[PET-OMat-S (machine-learned potential)] Ta2VRh (No. 123): single-crystal elastic constant C44 = 79.87 GPa, isotropic Poisson ratio (VRH) = 0.346, longitudinal wave velocity of the polycrystalline aggregate = 4.781 km/s, v_t (polycrystal) = 2.320 km/s, θ_D^el = 308.5 K
[WC] ZrAg3 (No. 194): density of states N(E) averaged over approximately E_F ± 0.2 eV = 0.855 states/eV per atom
[r²SCAN+D4] Cs5AgI4 (No. 139) (remark: without LO-TO splitting): maximum zone-center phonon frequency (no LO-TO splitting) = 73 cm-1
[WC] B3As2Sb (No. 156): calculated minimum direct band gap = 1.466 eV
[DFT-PBEsol] Zn2Cd4SeTe5 (No. 156): mean atomic volume = 31 Å³/atom
[DFT-PBEsol] RhPt3 (No. 47): E_form = 0.0 eV/atom
[DFT-HSE06] Ba3Sc2ZrS9 (No. 164): mean atomic volume = 25 Å³/atom
[DFT-PBEsol] Ga2NAs (No. 115) (remark: without LO-TO splitting): maximum zone-center phonon frequency (no LO-TO splitting) = 502 cm-1
[PBEsol+DMFT] CoAuSn2 (No. 164): largest paramagnetic-state d-shell local moment at long times = 0.166 μB, maximum instantaneous local moment of a d shell = 1.363 μB, ratio of the quasiparticle effective mass to the band mass = 1.258
[DFT-HSE06] Zr3V3N4 (No. 155): E_form = -1.2 eV/atom
[DFT-r2SCAN] ordered CdSe0.5Te0.5 (No. 122): mean atomic volume = 32 Å³/atom
[DFT-HSE06] rutile niobium dioxide, at 2.5 GPa: density of states N(E) averaged over approximately E_F ± 0.2 eV = 0.312 states/eV per atom